Simulation summary

Calculations on Sc6GeTe5 (C2/m) with r²SCAN+rVV10 yield a volume of 24.6 A^3/atom.

With revTPSS, we obtain for Y12Cu5In (Immm) a density of 5.48 g/cc and a density of states at the Fermi level of 0.85 per eV per atom.